Simulation summary

With DFT (PBE), we obtain for the (0001) surface plane of trigonal scandium(III) oxide (space group #164) (11.1 Å thick film) (remark: doubtful: it includes the strain energy of another functional's geometry) a surface energy per unit area of 0.3 J m-2.
With DFT (r2SCAN), we obtain for the (11-20) surface plane of trigonal CN2Nb2W (space group #156) (7.4 Å thick film) (remark: doubtful: it includes the strain energy of another functional's geometry) a surface energy per unit area of 3.3 J m-2.
Calculations on the (100) surface plane of tetragonal HfNi2Si2 (space group #139) (3.7 Å thick film) with DFT (PBE) (remark: doubtful: it includes the strain energy of another functional's geometry) yield a surface energy per unit area of 2.0 J m-2.
Calculations on the (110) surface plane of tetragonal Al2RhRu (space group #123) (4.2 Å thick film) with PET-OMat-S (machine-learned potential) yield a surface energy per unit area of 2.1 J m-2.